{"formula": "non-crystalline InGaZnO4 formed by cooling at 3 kelvin per picosecond", "case": "O atom (neighbours Ga at 1.87 Å (which has 4 O), Ga at 1.91 Å (5 O), Zn at 2.15 Å (4 O), Zn at 2.24 Å (3 O); 3.17 Å from the defect) at an O vacancy (charge 0; the missing O was bonded to 1 Ga and 3 Zn; nearest metals Ga at 1.6 Å, Zn at 1.8 Å, Zn at 1.8 Å, Zn at 3.1 Å and Ga at 3.4 Å)", "xc": "HSE06 ΔSCF on r²SCAN geometries", "remark": "not checked against measurements; a learned potential made the glass", "O 1s binding energy relative to the average for oxygen in the defect-free film [eV]": 1.01}